| crystal | space group | system | method | remark | calculated electronic band gap [eV] |
|---|---|---|---|---|---|
| (110)-oriented AgZrHf surface | No. 107 | 9.0 Å thick film | HSE06 | - | 0.00 |
| TaNbPd | P4/nmm | (100) surface, 4.9 Å film | HSEsol+SOC | - | 0.00 |
| (001)-oriented Zn₂V₃N surface | No. 213 | 4.9 Å thick film | HISS | - | 0.00 |
| (110)-oriented ZnCuHf₄ surface | No. 123 | 4.5 Å thick film | vdW-DF | - | 0.00 |
| TiHf₃Te₈ | No. 166 | nanosheet, 3-layer | HSE06+D3(BJ) | - | 0.00 |
| ZrTe | - | (110) film, about 10 Å thick | HISS | - | 0.00 |
| Ge₅Si | No. 189 | - | HSE06 | - | 0.59 |
| MgYNiCu | F-43m | (110) surface, 6.9 Å film | HISS+SOC | - | 0.00 |
| (110)-oriented Cu₄NiPd surface | No. 123 | 9.4 Å thick film | BEEF-vdW | - | 0.00 |
| (110)-oriented Cr₄Mo₃ surface | No. 139 | 8.4 Å thick film | HSE06 | - | 0.00 |
| Ti3V2N4 | C2/m | - | HSE06 | - | 0.00 |
| (100)-oriented MnBa₂O₄ surface | No. 139 | 9.8 Å thick film | PBEsol | not the ground state | 0.00 |
| (110)-oriented PdPtMgGe surface | No. 216 | 4.4 Å thick film | HSE06 | - | 0.00 |
| SrSnS2 | P21/m | - | r2SCAN | - | 0.54 |
| TaZr₂Se₅Te | No. 8 | - | r2SCAN+D3(BJ)-ATM | - | 0.00 |
| (101̄1)-oriented Ag₄Au surface | No. 166 | 4.9 Å thick film | HSE12s | - | 0.00 |
| MgScHfFe | P4mm | (110) surface, 10.8 Å film | HSE12+SOC | - | 0.00 |
| Sc4TiAs5 | - | (100) film, about 8 Å thick ({310} on the underlying cubic axes), with Lu for the outermost Sc | PBEsol | - | 0.00 |
| Cd₂Ca₄AsPSb₂ | No. 8 | - | PBEsol | - | 0.74 |
| (100)-oriented Ir₃FeRu surface | No. 12 | 9.7 Å thick film | PBEsol+DMFT | - | 0.00 |
| Al₅Ni₂TaTi₂ | No. 127 | - | HSE06 | - | 0.00 |
| BiSbO₄ (bismuth antimonate) | No. 88 | - | HSE06 | - | 3.79 |
| PdCaSeO₆ | No. 149 | - | HISS | - | 4.40 |
| AgK₂Fr₃P₂ | No. 166 | - | CAM-B3LYP | - | 3.77 |
| Bi₂O₂S (bismuth oxysulfide) | No. 58 | (100) slab, 5.7 Å thick film | SOGGA | - | 1.28 |
| VMo | Pmmn | - | HISS | - | 0.00 |
| Mg2MnBr6 | P-31m | - | PBEsol | - | 2.19 |
| Ta₂CSb₂ | No. 166 | nanosheet, 3-layer | MS-B86bl | - | 0.00 |
| (112̄0)-oriented ScRbTe₂ surface | No. 166 | 4.3 Å thick film | PBEsol | - | 1.80 |
| (110)-oriented Au₂ScMg surface | No. 225 | 9.3 Å thick film | HSE06 | - | 0.00 |
| Fr2BiF6 | P-3m1 | (10-11) surface, 7.6 Å film | HSE06 | - | 0.00 |
| (010)-oriented Ga₄ZrSc surface | No. 44 | 13.1 Å thick film | MVS | - | 0.00 |